Calculated properties

TM run on Y6PAs5 [C2/m] finished: electronic DOS in a window of about ±0.4 eV centered on the Fermi energy = 0.106 states/eV per atom